{"formula": "Al3Ga2N3As2", "sg": "C2, no. 5", "xc": "DFT-HSE06", "formation energy per atom [eV atom⁻¹]": -0.64}
{"formula": "La3IrIn3Sn2", "sg": "P-62m", "xc": "DFT-HSE06", "formation energy per atom [eV atom⁻¹]": -0.83}
{"formula": "K2Li2TiS4", "sg": "P1", "xc": "DFT-PBEsol", "formation energy per atom [eV atom⁻¹]": -1.27}
{"formula": "LaPdGa intermetallic", "sg": "P-6m2, no. 187", "xc": "r2SCAN+SOC", "remark": "doubtful: it includes the strain energy of another functional's geometry", "formation energy per atom [eV atom⁻¹]": -0.87}
{"formula": "gallium aluminum phosphide (GaAlP2)", "sg": "R-3m, no. 166", "xc": "SG4", "formation energy per atom [eV atom⁻¹]": -0.23}
{"formula": "CsRbNbVN4", "sg": "F-43m, no. 216", "xc": "PET-OMAD-S (machine-learned potential)", "formation energy per atom [eV atom⁻¹]": -0.88}
{"formula": "Ta4Ga2N", "sg": "Pbam", "xc": "DFT-PBEsol", "formation energy per atom [eV atom⁻¹]": -0.54}
{"formula": "ZrTi4Pt", "sg": "Cmmm", "xc": "DFT-PBEsol", "formation energy per atom [eV atom⁻¹]": -0.35}
{"formula": "Zn2Ge2SbP3", "sg": "C2, no. 5", "xc": "rSCAN", "remark": "doubtful: it includes the strain energy of another functional's geometry", "formation energy per atom [eV atom⁻¹]": -0.19}
{"formula": "Co2Ir3Al5 intermetallic", "sg": "C2/m, no. 12", "xc": "DFT-PBEsol", "formation energy per atom [eV atom⁻¹]": -0.80}
{"formula": "HfZr2Se3Te3", "sg": "Cm, no. 8", "case": "2D form, layer number N = 1", "xc": "PET-MAD-S 1.6 (machine-learned potential)", "remark": "doubtful: it includes the strain energy of another functional's geometry", "formation energy per atom [eV atom⁻¹]": -1.29}
{"formula": "Co4Pt3 intermetallic", "sg": "I4/mmm, no. 139", "xc": "DFT-r2SCAN", "formation energy per atom [eV atom⁻¹]": -0.08}
{"formula": "Hg2Zn3Se2STe2", "sg": "Cm, no. 8", "xc": "vdW-DF2", "formation energy per atom [eV atom⁻¹]": -0.39}
{"formula": "Sr2PbB3P3O15", "sg": "C2, no. 5", "xc": "DFT-r2SCAN", "formation energy per atom [eV atom⁻¹]": -2.74}
{"formula": "Ge3Sn3Si2", "sg": "Cm, no. 8", "xc": "DFT-PBEsol", "formation energy per atom [eV atom⁻¹]": 0.06}
{"formula": "BiSbSeTe2", "sg": "P2/m, no. 10", "xc": "r2SCAN+D3(BJ)", "formation energy per atom [eV atom⁻¹]": -0.27}